When a surface Hf atom (bonded to 4 F and O, and to 2 N of the adsorbate; 0.3 Å above the adsorbate-free surface's top heavy atom) beside intact adsorbed Sn(NMe2)4 on fluorinated monoclinic HfO2(-111), with 18.3 F per nm² (coverage 0.76 per nm²) is calculated with PBEsol ΔSCF on r2SCAN+rVV10 geometries (remark: its lab check passed, but had no case like this; the surface is metastable, as it has a lower form; a bond of the surface opens; less sure, as electrons probably drifted into a level that the hole pulls down; less sure for a transition metal in a compound), the core-level Hf 4f7/2 binding-energy shift (relative to the substrate's own line) is 0.80 eV.